Computed values

PBEsol on r2SCAN geometries gives Mn diffusion by exchange with a vacancy in niobium nitride NbN (No. 187) (on N's site, paired with a vacancy of N, rich limits set by the pure elements or spontaneous vacancies, ignoring other compounds) (remark: the same calculation in r2SCAN missed its lab check; an upper bound; a lower path may be missing; diffusion in real samples may be far faster) a diffusion activation energy at the equilibrium vacancy concentration under Nb-rich conditions of 4.51 eV and a diffusion activation energy at the equilibrium vacancy concentration under N-rich conditions of 7.17 eV.